[r2SCAN+rVV10] α-cristobalite SiO2(101) with 4.9 single silanols per nm², reaction O-H* + NbF5 → O-NbF4* + HF (first ligand exchange), 1.63 nm² cell (remark: this method missed its lab check on barriers): activation barrier (from the adsorbed state) = 0.66 eV, transition-state energy (relative to the separated reactants) = -0.58 eV, reverse barrier (from the adsorbed products) = 0.51 eV, overall barrier (largest rise from any state to a later one, desorption included) = 1.19 eV
[HSE06] O interstitial defect in amorphous InGaZnO₄, at a site where it rests at charge 0 as a peroxide ion, with O bonded to Ga at 1.85 Å, In at 2.28 Å, In at 2.29 Å, and O bonded to Zn at 1.96 Å, In at 2.22 Å (remark: a learned potential made the glass; not checked against measurements, and a related check on crystals missed; a single hole may be bound too weakly; one site in one model): transition level below conduction band (0/-1) = 0.56 eV, transition level below conduction band (-1/-2) = 1.46 eV, transition level above valence band (0/-1) = 1.92 eV, transition level above valence band (-1/-2) = 1.01 eV